r2SCAN meta-GGA run on a-InGaO (In:Ga = 1:5), O atom (bonded to 3 Ga; 3.60 Å from the defect) at interstitial H (charge -1; as a hydroxyl; nearest metals Ga at 2.5 Å, In at 2.7 Å, Ga at 2.7 Å, Ga at 2.9 Å and Ga at 2.9 Å) (remark: such values missed their lab check; a learned potential made the glass; metals trap two of the electrons, and in HSE06 such forms are almost never as stable as charge +1) finished: ¹⁷O quadrupolar coupling constant C_Q = 6.09 MHz, EFG asymmetry parameter η = 0.14
r2SCAN with semicore states run on amorphous In-Ga-Zn oxide (In:Ga:Zn = 3:2:1), O atom (bonded to 2 Ga and 1 Zn at 1.82 to 2.18 Å), defect-free, quenched sample 5 (remark: such values missed their lab check; a learned potential made the glass) finished: ¹⁷O quadrupolar coupling constant C_Q = 4.80 MHz
HSE06 on r2SCAN geometries run on a-GaZnO (Ga:Zn = 1:1), O atom (bonded to 2 Ga and 2 Zn; to 2 Ga and 1 Zn without the defect; 3.30 Å from the defect) at interstitial H (charge +1; as a hydroxyl; nearest metals Ga at 2.4 Å, Zn at 2.6 Å, Zn at 2.6 Å, Ga at 2.6 Å and Zn at 2.7 Å) (remark: such values missed their lab check; a learned potential made the glass) finished: ¹⁷O quadrupolar coupling constant C_Q = 3.45 MHz
LAK on r2SCAN geometries run on a-InGaZnO4, O atom (bonded to 1 Ga and 3 Zn; 3.96 Å from the defect) at an O vacancy holding one H (charge -1; as H on metal; the missing O was bonded to 1 Ga and 3 Zn; nearest metals Zn at 1.6 Å, Zn at 1.8 Å, Ga at 1.9 Å, Zn at 2.0 Å and In at 3.4 Å) (remark: such values missed their lab check; a learned potential made the glass; metals trap two of the electrons, and in HSE06 such forms are almost never as stable as charge +1) finished: ¹⁷O quadrupolar coupling constant C_Q = -2.57 MHz
r2SCAN with semicore states run on amorphous In-Ga-Zn-O (In:Ga:Zn = 1:1:2), O atom (bonded to 2 In and 1 Ga at 1.84 to 2.13 Å), non-defective cell, melt-quench realization 7 (remark: such values missed their lab check; a learned potential made the glass) finished: ¹⁷O quadrupolar coupling constant C_Q = 5.12 MHz
LAK on r2SCAN geometries run on a-GaZnO (Ga:Zn = 5:1), O atom (bonded to 3 Ga; 2.68 Å from the defect) at an O vacancy (charge 0; the missing O was bonded to 3 Ga; nearest metals Ga at 1.3 Å, Ga at 1.4 Å, Ga at 3.0 Å, Ga at 3.2 Å and Ga at 3.5 Å) (remark: such values missed their lab check; a learned potential made the glass; includes a lasting rearrangement of the glass) finished: ¹⁷O quadrupolar coupling constant C_Q = 5.74 MHz
LAK on r2SCAN geometries run on a-Ga2O3, O atom (bonded to 3 Ga; 2.67 Å from the defect) at an O vacancy holding one H (charge +1; as H on metal; the missing O was bonded to 3 Ga; nearest metals Ga at 1.7 Å, Ga at 1.9 Å, Ga at 2.3 Å, Ga at 3.0 Å and Ga at 3.7 Å) (remark: such values missed their lab check; a learned potential made the glass) finished: ¹⁷O quadrupolar coupling constant C_Q = 6.44 MHz
LAK on r2SCAN geometries run on amorphous In-Ga-Zn-O (In:Ga:Zn = 2:3:1), O atom (bonded to 1 In and 2 Ga at 1.84 to 2.10 Å) (the higher in coupling of 2 such), non-defective cell, melt-quench realization 4 (remark: such values missed their lab check; a learned potential made the glass) finished: ¹⁷O quadrupolar coupling constant C_Q = 4.30 MHz